First-principles data

formula; system; functional; remark; quadrupole coupling C_Q of ²H [MHz]; field-gradient asymmetry η
amorphous In-Ga-Zn-O (In:Ga:Zn = 5:1:6); "H atom (of a hydroxyl; nearest O at 0.970 and 2.19 Å; its O has Zn at 2.04 Å (which has 4 O), Zn at 2.22 Å (5 O), In at 2.52 Å (6 O)) at interstitial H (charge +1; as a hydroxyl; nearest metals Zn at 2.4 Å, Ga at 2.6 Å, Zn at 2.6 Å, Zn at 2.7 Å and In at 2.8 Å)"; r²SCAN; "such values missed their lab check, which had only other elements; a learned potential made the glass"; 0.289; 0.02
amorphous In-Ga-Zn-O (In:Ga:Zn = 3:2:1); "H atom (neighbours In at 1.83 Å (which has 4 O), In at 2.11 Å (4 O), In at 2.37 Å (6 O); nearest O at 2.43 and 2.54 Å) at an O vacancy holding one H (charge -1; as H on metal; the missing O was bonded to 2 In and 1 Ga; nearest metals Ga at 1.7 Å, In at 1.8 Å, In at 2.2 Å, Ga at 3.1 Å and Ga at 3.4 Å)"; LAK on r2SCAN geometries; "such values missed their lab check, which had only other elements; a learned potential made the glass; it may ionize in a larger cell; metals trap two of the electrons, and in HSE06 such forms are almost never as stable as charge +1"; 0.048; 0.26